gas-phase dissociation GeEt2 → GeEt + C2H5 / B2GP-PLYP-D3(BJ)//ωB97X-D3(BJ) (remark: not checked against measurements) / D_0 2.52 eV
h-boron nitride (space group P63/mmc, hexagonal), vacancy-H pair (V(B)–H(i)), at the measured lattice, charge -1, spin 1/2, about C2v symmetry, nucleus: B with 3 N at 1.41 to 1.48 Å, 1.41 Å from the atom with the most spin, mean of 2 alike / PBEsol on HSE06 geometries / isotropic ¹¹B hyperfine coupling constant 10.0 MHz / A_dip(¹¹B) (A∥ = A_iso + 2A_dip) 4.89 MHz / e²qQ/h for ¹¹B 3.19 MHz / integrated spin magnetization in the atom's Voronoi volume 0.016 electrons
gaseous IrCp(PH3)⁺, doublet, cation of: (cyclopentadienyl)(phosphine)iridium / ωB97X-D3(BJ) / zero-point vibrational energy (ZPVE) 3.081 eV
hydroxylated anatase TiO2(001) with 4.7 terminal OH/nm², reaction O-H* + MoO2Cl2 → O-MoO2Cl* + HCl (first ligand exchange), slab model with a 1.28 nm² lateral cell / r2SCAN+rVV10 (remark: not checked against measurements) / E_rxn (separated products vs. separated reactants) -0.12 eV / reaction energy from separated reactants to separated products, best site found -0.60 eV / ΔE_rxn from the separated reactants to the adsorbed products, prior to desorption -0.61 eV / desorption energy of the gaseous product 0.50 eV
Ag3Sb (space group Pmmn, orthorhombic), relaxed using the r2SCAN functional, a the shortest axis and b the longest / r2SCAN + spin-orbit coupling / Sharvin conductance per unit area through the (111) plane 0.244 ×10¹⁵ S/m²
α-cristobalite SiO2(101) with 4.9 single silanols per nm², reaction O-AlMe2* + H2O + H2O → O-AlMe(OH)* + CH4 + H2O (co-reactant's ligand exchange; following O-H* + AlMe3 → O-AlMe2* + CH4; the grafted Al is bonded to one O and one OH of the surface), 1.63 nm² cell / ωB97M-V//r2SCAN+rVV10 (remark: r2SCAN+rVV10 missed its lab check on barriers; other bonds change too) / E_a (relative to the adsorbed state) 0.71 eV
bare Ru(0001) as against amorphous Al2O3 with 7.2 × 10¹⁴ OH/cm², initial uptake of bis(ethylcyclopentadienyl)ruthenium after the inhibitor (dimethylamino)trimethylsilane (100 Pa; a full layer wherever it stays), precursor supplied at 10 Pa / transition-state theory on optB88-vdW//r2SCAN+rVV10 (no better than guessing on published processes) (remark: r2SCAN+rVV10 missed its lab check on sticking probabilities; first steps on ideal surfaces, not a film's selectivity; one patch of a glass that a learned potential made; the slab has a lower form; this approach missed its lab check on selectivity; uptake on Ru(0001) is rough) / log10 of the ratio of the uptake rate on Ru(0001) to that on Al2O3 at 150 °C 32.8
dissociation step *CHCNCH → *CHNC + *CH on the (111) facet of Ir / RPBE//rev-vdW-DF2 (remark: not checked against measurements) / energy of reaction with all species adsorbed separately 0.02 eV
cubic diamond (carbon), substitutional Li (LiC) / r2SCAN with HSE06 band edges / ZPL of the conduction-band-to-defect transition (initial charge state 0) 2.79 eV / E_rel (e⁻ capture at q = 0) 0.15 eV / average vibrational quantum for electron capture by a centre of charge 0 124 meV / Huang–Rhys factor S (lower bound, electron capture, q = 0) 1.2 / classical barrier for nonradiative electron capture in the 0 charge state 11.50 eV / emission FWHM at room temperature for electron capture in charge state 0 0.32 eV
rock-salt TiN (space group Fm-3m), F migration by the vacancy mechanism, path: the lowest for long-range travel, on N's site, paired with a vacancy of N / PBEsol (remark: a rival form or path lies close; not checked against measurements) / lowest eigenvalue of the saddle-point elastic dipole tensor relative to the orientation-averaged ground state (positive for lattice expansion) 3.1 eV / ΔP_2 (ΔP_1 ≤ ΔP_2 ≤ ΔP_3), principal values of the saddle-point elastic dipole minus the orientation-averaged ground-state dipole, positive = expansive 8.3 eV / largest principal value of the saddle-point elastic dipole tensor relative to the orientationally averaged ground-state dipole tensor (positive for lattice expansion) 18.0 eV
amorphous HfO2 with 6.7 OH per nm², H2O adsorbed on a full inhibitor layer of 3-hexyne (bound by hexyne + H* → C6H11*; 2.5 per nm²), 1.19 nm² cell, gas at 10 Pa / transition-state theory on rev-vdW-DF2//r2SCAN+rVV10 (remark: r2SCAN+rVV10 missed its lab check on layers' densities and losses; one patch of a glass that a learned potential made) / log10 of the equilibrium fractional coverage by the intact molecule at 250 °C, ignoring reactions -4.1
clean (110) facet of W, reaction Hf(OtBu)4 → Hf(OtBu)3* + OtBu* (Hf(OtBu)4 = tetrakis(tert-butoxo)hafnium) at a full inhibitor layer of pyridine (bound by pyridine → C5H4N* + ½ H2; 4.7 per nm²), less one molecule per cell,, 1.48 nm² supercell, gas pressure 10 Pa / transition-state theory on rev-vdW-DF2//r2SCAN+rVV10 (remark: not checked against measurements; from a constrained structure, not a true saddle; the inhibitors move aside, over an unknown barrier; with estimated vibrations) / log10 of the rate constant from the adsorbed state in s⁻¹ at 250 °C -24.6
zinc-blende BP (space group F-43m), Cr on B's site, neutral, 3 unpaired electrons, 1e20 defects/cm³ / PBEsol (partly with r2SCAN force constants) + T-matrix and Boltzmann transport (remark: the same calculation in r2SCAN missed its lab check; leaves out scattering by the defect's spin or reorientation; rough, as its electronic state depends on the k-points; sensitive to a small gap between the defect's levels) / mean phonon-defect scattering rate at 1.5 THz (force-constant perturbation only) 8.0 ns⁻¹ / mean phonon-defect scattering rate at 2 THz (force-constant perturbation only) 71 ns⁻¹ / mean phonon-defect scattering rate at 3 THz (force-constant perturbation only) 350 ns⁻¹ / mean phonon-defect scattering rate at 4 THz (force-constant perturbation only) 71 ns⁻¹ / mean phonon-defect scattering rate at 6 THz (force-constant perturbation only) 170 ns⁻¹ / mean phonon-defect scattering rate at 8 THz (force-constant perturbation only) 150 ns⁻¹
W-site Y in free-standing 2H-WS2 single layer / rev-vdW-DF2 (remark: such values missed their lab check) / (1−/2−) defect level above the top of the valence band 1.88 eV / (1−/2−) defect level below the bottom of the conduction band -0.02 eV / CTL (-1/-2) w.r.t. vacuum -4.04 eV
gas-phase dissociative electron attachment e⁻ + Te(SiMe3)F → TeF + SiMe3⁻ / PBE0-D3(BJ)//ωB97X-D3(BJ) (remark: not checked against measurements) / thermodynamic threshold energy at 0 K 2.10 eV
amorphous In-Ga-Zn oxide (In:Ga:Zn = 1:1:2), Zn atom (neighbours O at 1.91, 1.92 and 2.00 Å; H at 1.69 Å; nearest metal In at 3.02 Å; 1.69 Å from the defect) at an O vacancy holding two H (charge 0; as two H on metals; the missing O was bonded to 3 In and 1 Zn; nearest metals In at 2.1 Å, Zn at 2.3 Å, In at 2.5 Å, In at 2.6 Å and Zn at 3.4 Å) / HSE06 on r2SCAN geometries (remark: such values missed their lab check; a learned potential made the glass; includes a lasting rearrangement of the glass) / ⁶⁷Zn C_Q 34.0 MHz / η_Q 0.70
amorphous In-Ga-Zn-O (In:Ga:Zn = 3:1:2), O atom (bonded to 2 In and 1 Zn at 1.88 to 2.10 Å), melt-quench model no. 2, without defects / LAK on r2SCAN geometries (remark: such values missed their lab check; a learned potential made the glass) / electric quadrupole coupling constant C_Q of the O-17 nucleus 4.61 MHz
amorphous InZnO_x (In/Zn = 5/1), O atom (neighbours In at 2.03 Å (which has 5 O), In at 2.03 Å (3 O), In at 2.12 Å (5 O); 2.92 Å from the defect) at an O vacancy holding one H (charge +1; as H on metal; the missing O was bonded to 1 In and 2 Zn; nearest metals In at 1.8 Å, Zn at 2.1 Å, Zn at 2.7 Å, In at 3.6 Å and In at 3.6 Å) / r2SCAN (remark: not checked against measurements; a learned potential made the glass; without the cell's charged background, about 0.2 eV higher per unit of positive charge; with the core hole its sign may differ) / initial-state contribution to the O 1s binding energy shift from the average over O atoms in the defect-free film 0.34 eV / defect-induced initial-state shift in the O 1s binding energy of the same atom 0.57 eV
HLiPd (space group P4/mmm, tetragonal), at the r2SCAN equilibrium geometry / PBEsol / Sharvin conductance per unit area through the (001) plane 0.479 ×10¹⁵ S/m² / Sharvin conductance per unit area through the (100) plane 0.540 ×10¹⁵ S/m² / Sharvin conductance per unit area through the (110) plane 0.463 ×10¹⁵ S/m² / Sharvin conductance per unit area through the (101) plane 0.536 ×10¹⁵ S/m² / Sharvin conductance per unit area through the (111) plane 0.491 ×10¹⁵ S/m²
4H-carborundum (space group P63mc, hexagonal), vacancy-vacancy pair (VC–VC), both on k sites of C, spin moment 0 μB in charge state 0 and 1 μB in charge state -1 / HSE06 (remark: from an extrapolated curve; such barriers missed their lab check, and real ones can be far lower) / classical electron-capture energy barrier from the crossing of the configuration-coordinate curves, initial charge 0 0.09 eV
clean Mo(110) single-crystal surface, ordered monolayer of the amine C6H7N (R-NH2 → RNH2*, R = phenyl) / BEEF-vdW on rev-vdW-DF2 geometries (remark: not checked against measurements; a small difference, which magnifies errors) / ΔE_rxn per additional molecule for a coverage change from 3.58 to 4.09 nm⁻² (exothermic if negative) -0.8 eV / ΔE_rxn per additional molecule for a coverage change from 4.09 to 4.77 nm⁻² (exothermic if negative) -1.3 eV
gas-phase reaction HfCpCl3 + cyclo[NHSiH2NHSiH2] → Hf(cyclo[NSiH2NHSiH2])Cl3 + CpH, second reactant: a molecular model of a silazane ring of two Si; surface modeled: silicon nitride / ωB97X-D3(BJ) (remark: a structure keeps a stray imaginary mode) / H–N bond length (reacting bond, second reactant) 1.00 angstrom / H-N Mayer BO (reacting bond, reactant 2) 0.96
amorphous In-Ga-Zn-O (In:Ga:Zn = 1:3:2), O atom (bonded to 2 Ga and 1 Zn; 2.56 Å from the defect) at an O vacancy holding one H (charge -1; as H on metal; the missing O was bonded to 1 Ga and 3 Zn; nearest metals Ga at 1.6 Å, Zn at 1.6 Å, Ga at 2.0 Å, Ga at 3.2 Å and Ga at 3.3 Å) / HSE06 on r2SCAN geometries (remark: such values missed their lab check; a learned potential made the glass; it may ionize in a larger cell; metals trap two of the electrons, and in HSE06 such forms are almost never as stable as charge +1) / electric quadrupole coupling constant C_Q of the O-17 nucleus 4.26 MHz
Si–Ge bond oxidation by peracetic acid in water (Si(GeH3)2(OH)–GeH3 cluster model of SiGe), stepwise oxidative pathway, 1 M etchant, 3 added explicit waters / LC-ωPBE-D3(BJ)/SMD//B3LYP-D4 (remark: this method missed its lab check) / G(reactant complex) − G(separated reactants) at 25 °C 16.8 kJ mol⁻¹ / G(TS1) − ΣG(isolated reactants) at 25 °C (Si–O bond formation and 2 H transfers) 85.3 kJ mol⁻¹ / ΔG of the adduct intermediate with respect to the separate reactants at 25 °C 87.3 kJ mol⁻¹ / TS2 free energy at 25 °C referenced to infinitely separated reactants (Ge-O bond making, Si-Ge and O-O bond breaking) 106.9 kJ mol⁻¹ / G(product complex) − G(separated reactants) at 25 °C -432.3 kJ mol⁻¹
tetragonal barium metatitanate (space group P4mm, tetragonal), Ga at the Ba position (GaBa) / DD-RSH-CAM (remark: the perfect host is probably unstable at 0 K; this method missed its lab check) / (1+/1−) defect level above the top of the valence band 3.56 eV / (1+/1−) defect level below the bottom of the conduction band 0.78 eV
bare RuAl(110), surface Al atom (bonded to 6 Ru and 2 Al, and to N and Si of the adsorbate; 0.2 Å above the adsorbate-free surface's top heavy atom) beside reacted SiH3(NMe2) (split into C2H7NSi (on Al and Ru) and 2 × H (on Ru)), coverage 1.00 per nm² / r2SCAN on r2SCAN+rVV10 geometries (remark: other products may be lower) / initial-state Bader charge of Al (no core hole) 1.92 e / q_Bader(Al) with the core hole (hole charge included) 0.64 e
amorphous In-Ga-Zn-O (In:Ga:Zn = 1:3:6), O atom (neighbours Ga at 1.85 Å (which has 4 O), Zn at 2.00 Å (4 O), Zn at 2.03 Å (3 O), In at 2.32 Å (5 O); 2.37 Å from the defect) at an O vacancy holding one H (charge -1; as H on metal; the missing O was bonded to 2 Ga and 2 Zn; nearest metals Ga at 1.8 Å, Ga at 2.2 Å, Zn at 2.4 Å, Zn at 2.6 Å and Zn at 2.9 Å) / HSE06 ΔSCF on r2SCAN geometries (remark: not checked against measurements; a learned potential made the glass; metals trap two of the electrons, and in HSE06 such forms are almost never as stable as charge +1; without the cell's charged background, about 0.2 eV higher per unit of positive charge) / O 1s chemical shift in binding energy, referenced to the average of all O sites in the defect-free film -0.09 eV
indium monophosphide (InP), C at the P position (CP), minimum-energy configuration at every charge state / DD-r2SCAN / diagonal component of the isotropic elastic dipole tensor, P_11 = P_22 = P_33 (charge state -1, E_F at VBM, positive for lattice expansion) -9.8 eV
bond scission of adsorbed O3 that gives O2* and O* on ruthenium (10-15) / harmonic transition-state theory on rev-vdW-DF2 (remark: this method missed its lab check on barriers; it probably has a faster way to split; no saddle, as the path falls straight to the products; further bonds break past the saddle) / lg(k_fwd/s⁻¹) at 200 °C 10.1 / lg(k_fwd/s⁻¹) at 300 °C 10.5 / lg(k_fwd/s⁻¹) at 400 °C 10.7 / common logarithm of the rate constant of the back reaction in s⁻¹ per site, at 300 °C and unit coverages -17.9 / log₁₀ of the surface reaction probability per collision from the gas phase at 300 °C 0.0
diamond cubic Si (space group Fd-3m), interstitial Zr, charge +1, spin 3/2, about Td symmetry, nucleus: Si with 4 Si at 2.34 to 2.47 Å and 1 Zr at 2.81 Å, 2.81 Å from the atom with the most spin, mean of 6 alike / HSE06 / integrated spin magnetization in the atom's Voronoi volume 0.149 electrons / N_s↑ − N_s↓ in the atom's PAW sphere 0.001 electrons / local p-channel spin population (PAW-sphere projection) 0.038 electrons / d-orbital spin population in the atom's PAW sphere 0.004 electrons
β-Si3N4(0001) surface with 6.0 OH groups and 6.0 NH groups per nm², etch step (*N)2(*NH)Si(OH) + HF(g) → (*N)(*NH)SiF(OH) + *NH (HF breaking the Si-N back bond (to *N), with a neighbouring group of the surface as the proton's relay), simulation box with 1.50 nm² in-plane area / HSE06-D3(BJ)//r2SCAN+rVV10 (remark: not checked against measurements; the surface is metastable, as it has a lower form) / energy of adsorption before reaction (negative = favourable) -0.52 eV / energy of the product state with respect to the non-interacting reactants 0.23 eV / reaction energy E_rxn of product formation at the best site located, referenced to infinitely separated reactants -0.16 eV
one Li atom on free-standing monolayer h-BN with a four-atom hole (one N and its three neighbours) whose 6 rim atoms each carry one H, at the transition state for passing through / r2SCAN+rVV10 / atom-to-midplane distance of the sheet 0.01 angstrom / Bader charge of Li 0.52 e / Li magnetic moment (Hirshfeld) 0.33 μ_B / total magnetic moment 1 μ_B / minimum Li–N distance 2.00 angstrom / deformation energy of the sheet 0.66 eV